formula	space group	case	method	result
Ca15AgIn31GeO64	R3m, No. 160	-	r²SCAN	volumetric mass density 5.59 g/cm³; energy relative to competing phases 39 meV atom⁻¹; E_coh 4.80 eV per atom
K2Nb6P3S6	Pmc2_1, No. 26	-	r²SCAN	magnetic moment per atom 0.0 μB per atom
Sc2MgZrAs4	I4/mmm	-	r²SCAN	E_f -1.3 eV per atom
Na3LuF6	Ia-3, No. 206	-	r²SCAN	shear modulus G 21 GPa; modulus of elasticity 54 GPa
Ni2SbTe2	P6_3/mmc, No. 194	-	r²SCAN	shear modulus G 19 GPa; modulus of elasticity 49 GPa
inverse spinel magnesium gallate	P4_122, No. 91	-	r²SCAN	magnetic moment per atom 0.0 μB per atom
PtCd	Pmma, No. 51	(100)-oriented surface	r²SCAN	surface energy σ 0.9 J/m^2
BaMgSi	P4/nmm, No. 129	-	GGA-PBEsol	K_0 37 GPa
HfH2S	Pmmn, No. 59	-	r²SCAN	K_0 131 GPa
AcRhSi3	I4mm, No. 107	-	r²SCAN	K_0 115 GPa
Zr2NiCuInSn	R3m	-	LDA	K_0 132 GPa
ZrTi3Ru4	Im-3m, No. 229	-	r²SCAN	magnetic moment per atom 0.0 μB per atom
Ba4Ag3Si20	R3c	(13-41) surface	r²SCAN	surface energy σ 0.9 J/m^2
Ta3W2Sn2	I4/mmm, No. 139	-	r²SCAN	magnetic moment per atom 0.0 μB per atom
Cs3NdO3	C2/m, No. 12	-	r²SCAN+rVV10	E_f -2.0 eV per atom
TaIrSn	F-43m, No. 216	-	the study of doping limits (r²SCAN+rVV10, against HSE06's band edges)	p-type doping limit above the VBM -0.07 eV; n-type dopability limit below the conduction-band minimum (CBM) -0.18 eV